Calculated properties

Within BEEF-vdW, YMn2Cu [R3m, #160] is found to have a computed band gap of 0.00 eV.
lithium niobate-type zinc metagermanate (+3.6% shear deformation between [1-100] and [11-20]) was studied in GGA-PBEsol, where its static dielectric constant equals 19.1.
Within GGA-PBEsol, Fr5CuO2S [P4/mmm, #123] is found to have a formation energy of -0.93 eV/atom.
ScInAl2N4 [C2/m, #12] was studied in r²SCAN, where its volume equals 10.1 Å³/atom.
rhombohedral perovskite lanthanum aluminium oxide was studied in GGA-PBEsol, where its static dielectric constant equals 27.0. In the lab, LaAlO3 (R-3c) shows a static permittivity of 23.4 (single crystal, microwave).
Ga4Te3Se [P3m1, #156] (pressure: 3 GPa) was studied in r2SCAN+D3(BJ), where its volume equals 26.6 Å³/atom.
Within WC, TaNbMn [Ima2, #46] is found to have a density of states within about 0.4 eV of the Fermi level of 1.159 states/eV per atom.
LaMnFeGe2 [I-4m2, #119] (fixed LaMnFeSi2 cell) was studied in PET-OMat-S (machine-learned potential), where its lowest optical phonon at the zone centre (negative if imaginary) equals 112.2 cm⁻¹.